Computed values

## monoclinic AlGa$_{3}$P$_{2}$Bi$_{2}$ (C2)
HSE06 results
mean distance from Al to its 2 nearest neighbours: 2.391 Å
mean distance from Ga to its 2 nearest neighbours: 2.399 Å

## AlGaPBi (Cc)
HSE06 results
mean distance from Al to its 2 nearest neighbours: 2.393 Å
mean distance from Ga to its 2 nearest neighbours: 2.402 Å

## triclinic In$_{2}$Al$_{2}$N$_{2}$PAs (P1)
r2SCAN results
mean distance from Al to its 2 nearest neighbours: 1.909 Å

## AlIn3N2PAs (P1)
r2SCAN results
mean distance from Al to its 2 nearest neighbours: 1.893 Å